{"compound": "orthorhombic LiSr2TaN3F", "space_group": "#61", "method": "r2SCAN shifted to the HSE06 gap", "refractive index at long wavelengths": 2.14, "electronic permittivity": 4.59, "refractive index at 589 nm": 2.22, "birefringence at long wavelengths": 0.041, "birefringence at 589 nm": 0.043, "Abbe number": 21}
{"compound": "Mg14FeCrO16", "space_group": "Pmmm", "method": "r2SCAN+U", "electrons per atom (filled shells, Fe 3d)": 6.2, "band centre from the valence band top (filled shells, Fe 3d) [eV]": -5.45, "electrons per atom (filled shells, Cr 3d)": 4.5, "band centre from the valence band top (filled shells, Cr 3d) [eV]": -2.68, "electrons per atom (filled shells, O 2p)": 5.5, "band centre from the valence band top (filled shells, O 2p) [eV]": -5.76}